DFT results

formula & case & method & remark & result \\
\hline
α-cristobalite-type SiO$_{2}$(101) with a surface fluorine concentration of 4.9 × 10¹⁸ atoms m⁻² & N atom (bonded to 2 H and N, and to Si of the surface) of intact adsorbed N2H4, coverage 0.61 per nm² & r2SCAN+rVV10 & - & d(N–H) 1.02 Å; length of the N–N bond 1.44 Å; nitrogen–silicon bond distance to the surface 2.12 Å; vertical position with respect to the top non-H surface atom prior to adsorption 0.5 Å \\
NH$_{2}$- and NH-covered beta-phase Si$_{3}$N$_{4}$(10-10) (4.5 and 4.5 per nm², respectively) & surface N atom (bonded to 2 H and Si, and to In of the adsorbate; donating 2 H bonds to N; 0.1 Å above the adsorbate-free surface's top heavy atom) beside intact adsorbed InMe3, coverage 0.76 per nm² & r2SCAN+rVV10 & - & d(N–H) 1.02 Å; d(N–Si) 1.76 Å; N–In(ads) bond length 2.35 Å; d$_{min}$(H···N) as H-bond donor 1.99 Å \\
amorphous InGaZnO4 with 6.9 OH per nm² & N atom (bonded to H, C and Si) of intact adsorbed SiH2(NHtBu)2, coverage 0.43 per nm² & r2SCAN+rVV10 & one small patch, and a learned potential made the glass; the surface is metastable, as it has a lower form; a bond of the surface opens & d(N–H) 1.01 Å; d(N–C) 1.47 Å; d(N–Si) 1.72 Å; vertical position with respect to the top non-H surface atom prior to adsorption 2.6 Å \\
clean (110) surface of tantalum & N atom (bonded to 2 H and C, and to Ta of the surface) of intact adsorbed aniline, coverage 0.81 per nm² & r2SCAN+rVV10 & - & d(N–H) 1.02 Å; d(N–C) 1.43 Å; nitrogen–tantalum bond distance to the surface 2.31 Å; vertical position with respect to the top non-H surface atom prior to adsorption 2.4 Å \\
clean (111) surface of copper & N atom (bonded to H, N and C, and to Cu of the surface) of intact adsorbed tBuNHNH2, coverage 1.14 per nm² & r2SCAN+rVV10 & - & d(N–H) 1.02 Å; length of the N–N bond 1.45 Å; d(N–C) 1.50 Å; nitrogen–copper bond distance to the surface 2.20 Å; vertical position with respect to the top non-H surface atom prior to adsorption 2.2 Å \\
TiN(111) with a complete NH monolayer at the would-be N positions & surface N atom (bonded to H and 3 Ti, and to B of the adsorbate; donating an H bond to N; 0.4 Å above the adsorbate-free surface's top heavy atom) beside intact adsorbed BCl3, coverage 1.08 per nm² & r2SCAN+rVV10 & an idealized termination & d(N–H) 1.04 Å; length of the shortest nitrogen–titanium bond 2.22 Å; maximum bond distance r$_{max}$(N–Ti) 2.37 Å; N–B(ads) bond length 1.54 Å; H-to-acceptor separation in the H bond donated to nitrogen 2.05 Å \\